{"formula": "GaN(0001), with OH on three in four of the top Ga atoms and H2O on the rest", "case": "C atom (in C2H5Zn; bonded to 3 H and C) of the adsorbed product of the step O-H* + ZnEt2 → O-ZnEt* + C2H6, coverage 0.95 per nm²", "xc": "PBEsol ΔSCF on r²SCAN+rVV10 geometries", "remark": "its lab check passed, but had no case like this; the slab has an unscreened polarization field; the surface is metastable, as it has a lower form; the slab's own field lowers the top's lines by roughly 0.2 eV against the substrate's; the product may have lower forms", "core-level C 1s binding energy (from the vacuum level of the adsorbate-free surface, calibrated to one measured line) [eV]": 289.10}
{"formula": "the transition state in the aqueous oxidation of the Si-Sb bond of SiH2(OH)-SbH2 (a cluster model of antimony-doped silicon) by peracetic acid with HF", "case": "3 further explicit waters, etchant at 1 mol/L, its parts already together, one-step oxidation; at this point: Si-O forms, Sb-O forms, Si-Sb breaks, O-O breaks and 5 H transfers", "xc": "ωB97M-V/SMD//B3LYP-D4", "Si-Sb Wiberg bond order (bond to the leaving group)": 0.93, "intrinsic atomic orbital charge on the central Si [e]": 0.88, "intrinsic atomic orbital charge on the leaving Sb [e]": 0.14, "Si-O Wiberg bond order (forming bond)": 0.26}
{"formula": "[Ir(H2O)6]³⁺(aq) + C2H3N3(aq) ⇌ [Ir(C2H3N3)(H2O)5]³⁺(aq) + H2O", "case": "ligand, in any protonation state: 1,2,4-triazole", "xc": "PBE0-D3(BJ)/SMD//B3LYP-D4 with no outer waters", "remark": "the same calculation in ωB97M-V/SMD missed its lab check; the method's mean absolute error on like measurements is 10.0 log units", "log10 of the binding constant at 25 °C": 12.8}
{"formula": "SiHF2-SiH3 + HF + H3O⁺ (aqueous Si–Si cleavage, Si cluster model)", "case": "with 3 extra water molecules treated explicitly, 1 mol L⁻¹ preassembled etchant, via an associative pathway", "xc": "LC-ωPBE-D3(BJ)/SMD//B3LYP-D4", "remark": "this method missed its lab check", "Gibbs energy barrier at 25 °C (largest rise from the reactants or any minimum reached first) [kJ/mol]": 130.4, "log10 of the Eyring rate per bond in s⁻¹ (25 °C, 1 mol/L of preassociated etchant)": -10.1}
{"formula": "pristine RuO2(110)", "case": "ordered monolayer of the carboxylic acid C9H18O2 (R-COOH → RCOO* + H*, R = octyl, H* on a surface anion)", "xc": "BEEF-vdW on rev-vdW-DF2 geometries", "remark": "this kind of calculation missed its lab check; r2SCAN+rVV10's magnetism here may be an artefact; at one density or more, not every molecule is bonded to the surface; at one density or more, protons moved, so the layer isn't quite the equation's product; at one density or more, without spin, though the layer may be magnetic", "packing density with the lowest energy per molecule (out of 2.55, 3.4 and 5.1) [molecules/nm²]": 2.55}
{"formula": "monoclinic HfO2", "sg": "P21/c", "case": "Ca on Hf's site next to Sn on Hf's site, charge -1, spin 1/2, about C1 symmetry, nucleus: Sn with 6 O at 2.00 to 2.13 Å, part of the defect, 2.0 Å from the atom with the most spin", "xc": "DD-PBE0 on HSE06 geometries", "remark": "this charge is never the stable one; the isotropic part lacks core polarization", "isotropic ¹¹⁹Sn hyperfine coupling a [MHz]": 131, "axial ¹¹⁹Sn hyperfine coupling b (A∥ = a + 2b) [MHz]": 5.85}
{"formula": "aqueous cleavage of the Si-O bond of Si(CH=CH2)(CH3)2-OSiH3 (a cluster model of a silylated oxide or low-k film) by HF2⁻", "case": "3 additional explicit waters, etchant concentration 1 mol/L, direct mechanism with no adduct formation, alternative to the lowest-energy path located", "xc": "PBE0-D3(BJ)/SMD//B3LYP-D4", "remark": "this method missed its lab check", "Gibbs energy barrier at 25 °C (largest rise from the reactants or any minimum reached first) [kJ/mol]": 88.6}
{"formula": "atomic H adsorbed on Ir(211) precovered with 9.1 H per nm²", "case": "1.09 nm² cell", "xc": "RPBE//rev-vdW-DF2", "remark": "the same calculation in rev-vdW-DF2 missed its lab check on clean surfaces", "formation energy (against H2(g)) [eV]": -0.28, "change in adsorption energy from the clean surface (positive if weaker) [eV]": 0.36}
{"formula": "Si diffusion along the Σ7 (21-30)[0001] symmetric tilt grain boundary in hcp Ru", "xc": "DFT-PBEsol", "remark": "the same calculation in r2SCAN missed its lab check; may depend on the cell's width", "activation energy in the easiest direction minus the bulk's [eV]": -2.55, "activation energy in the easiest direction minus the bulk's, plus the segregation energy [eV]": -3.98}
{"formula": "bixbyite In2O3", "case": "pair made of Mo incorporated on the In sublattice and an O interstitial, charge 0, C1 symmetry, local vibrational mode: the 2nd highest of 6", "xc": "PBEsol at r²SCAN's lattice", "remark": "its lab check passed, but had no case like this", "harmonic wavenumber [cm-1]": 677}
{"formula": "the gas-phase ligand exchange ScCp2Cl + SiH3N(CH3)2 → Sc(N(CH3)2)Cp2 + SiH3Cl", "xc": "PBE0-D3(BJ)//ωB97X-D3(BJ)", "remark": "not checked against measurements", "reaction enthalpy at 298 K [kJ/mol]": 90.6}
{"formula": "Rh", "sg": "Fm-3m", "case": "step along [001] on the (110) surface, unreconstructed, one layer high, from the vicinal (650) surface with terraces 14.7 Å wide", "xc": "r²SCAN+rVV10 on rescaled PBEsol geometries", "remark": "run without spin, though a magnetic state lies lower; rough, as it depends on the slab's thickness; such dipoles came out smaller than the few measured ones", "step dipole moment per period (positive if it lowers the work function) [D]": 0.040}
{"formula": "TiN", "sg": "Fm-3m, no. 225", "case": "decohesion at a (100) layer of chlorine atoms substituting for nitrogen, 1 Cl per 4 primitive 2D cells (2.79 nm⁻²), neutral cell, cleavage plane between layers 2.12 Å apart, both faces expose Ti and N", "xc": "DFT-r2SCAN", "rigid separation energy (at a rigid opening of 0.25 Å) [J/m²]": 0.390, "rigid separation energy (at a rigid opening of 0.37 Å) [J/m²]": 0.696, "rigid separation energy (at a rigid opening of 0.45 Å) [J/m²]": 0.904, "rigid separation energy (at a rigid opening of 0.65 Å) [J/m²]": 1.384, "rigid separation energy (at a rigid opening of 0.9 Å) [J/m²]": 1.837, "rigid separation energy (at a rigid opening of 1.4 Å) [J/m²]": 2.357}
{"formula": "(001) face of bare monoclinic WO3", "case": "ordered monolayer of C6H6O (R-OH → RO* + H*, R = phenyl, H* on a surface anion), surface density 3.69 molecules per nm², 2 in each cell", "xc": "r²SCAN+rVV10 on rev-vdW-DF2 geometries", "remark": "not checked against measurements; protons moved, so the layer isn't quite the equation's product", "reaction energy per molecule (from the uncoated surface and the gas, negative if favourable) [eV]": -1.41}
{"formula": "In-Ga-O in the amorphous phase (In:Ga at. ratio 1:2)", "case": "O atom (bonded to 2 Ga; 3.58 Å from the defect) at an O vacancy (charge +2; the missing O was bonded to 2 In and 1 Ga; nearest metals In at 2.2 Å, In at 2.3 Å, Ga at 2.8 Å, Ga at 3.3 Å and Ga at 3.5 Å)", "xc": "HSE06 on r²SCAN geometries", "remark": "such values missed their lab check; a learned potential made the glass; includes a lasting rearrangement of the glass", "quadrupole coupling C_Q of ¹⁷O [MHz]": 5.18}
{"formula": "amorphous In-Ga-Zn oxide (In:Ga:Zn = 2:3:1)", "case": "In atom (bonded to 5 O at 2.07 to 2.24 Å), defect-free, quenched sample 4", "xc": "r²SCAN with semicore states", "remark": "such values missed their lab check, which had only other elements; a learned potential made the glass", "quadrupole coupling C_Q of ¹¹⁵In [MHz]": 364}